(111) Cs2RbHf3Ge3SbO16 surface in Cmc21
functional: r2SCAN
γ_surf: 0.9 J/m2